FI₃K₄ (Pm3̄m) by PET-OMAD-S (machine-learned potential) (remark: doubtful: the cell and its end members may not have kept one structure) → alloy formation enthalpy from the Fm3̄m parent compounds KI and KF 147.1 meV per atom